First-principles data

Q: What does DFT-PBEsol give for ordered In0.125Ga0.875As (space group R3m)?
A: The lowest zone-centre optic mode frequency (negative when imaginary) is 28.51 cm⁻¹, the mean κ_lat (T = 300 K) is 18.41 W m-1 K-1, the lattice thermal conductivity κ⊥ (normal to c) at 300 K is 20.67 W m-1 K-1, the c-axis phonon thermal conductivity κph at T = 300 K is 13.90 W m-1 K-1 and the orientation-averaged phonon thermal conductivity at 300 K for isotopically pure material is 18.64 W m-1 K-1.

Task: estimate the DFT-PBEsol result for Ba4BiAsO8 (space group Cmmm) (+1.5% uniaxial strain along [100]).
Answer: lowest zone-centre optic mode frequency (negative when imaginary) -58.56 cm⁻¹

Task: estimate the DFT-r2SCAN result for GaLi2Te4Tl (space group I-4) (+2% uniaxial strain along [001]).
Answer: lowest zone-centre optic mode frequency (negative when imaginary) 40.98 cm⁻¹, ⟨ε∞⟩ 7.843 and mean long-wavelength refractive index 2.800

Q: What does HSE12s give for hcp gold (space group P6_3/mmc)?
A: The lowest zone-centre optic mode frequency (negative when imaginary) is 48.92 cm⁻¹.

Q: What does DFT-PBEsol give for ordered Hf2Ga0.5Al0.5N (space group P-6m2)?
A: The lowest zone-centre optic mode frequency (negative when imaginary) is 58.18 cm⁻¹, the phonon contribution to the basal-plane electrical resistivity at 300 K is 19.36 μΩ·cm, the phonon contribution to the c-axis resistivity at 300 K is 32.19 μΩ·cm, the electron-phonon coupling constant λ is 0.335 and the electron MFP at 300 K is 8.088 nm.

Task: estimate the DFT-PBEsol result for CdCl4Na2 (space group Cmmm) (on the lattice of Na2MgCl4).
Answer: lowest zone-centre optic mode frequency (negative when imaginary) 63.87 cm⁻¹, ⟨ε∞⟩ 2.824 and mean long-wavelength refractive index 1.680

Task: estimate the DFT-r2SCAN result for As3Bi3GaIn5 (space group P3m1).
Answer: lowest zone-centre optic mode frequency (negative when imaginary) 18.96 cm⁻¹

Q: What does DFT-r2SCAN give for Ag2BaS4Sn (space group I222) (-3.6% uniaxial strain along [010], other dimensions held)?
A: The lowest zone-centre optic mode frequency (negative when imaginary) is 48.97 cm⁻¹.